First-principles data

| Formula | Case | Functional | Remark | Result |
|---|---|---|---|---|
| C diffusion along the coincidence interface of Rh(111) with Ti(0001) | near-coincidence match 16:13, rotated through 13.9°, Ti layer strained in plane by 1.6% and 1.6% | DFT (r2SCAN) | this method missed its lab check; an idealized interface; the defect probably lies lower away from the interface | E(C_i) − E(most stable C state there) 0.00 eV |
| a-In–Ga–Zn–O with cation ratio In:Ga:Zn = 2:1:3 | In atom (bonded to 5 O; 2.72 Å from the defect) at interstitial H (charge +1; as a hydroxyl; nearest metals In at 2.6 Å, Ga at 2.6 Å, In at 2.7 Å, In at 3.1 Å and In at 3.2 Å) | DFT (r2SCAN) | such values missed their lab check, which had only other elements; a learned potential made the glass; includes a lasting rearrangement of the glass | C_Q (e²qQ/h) of ¹¹⁵In -148 MHz; electric-field-gradient (EFG) asymmetry η 0.16 |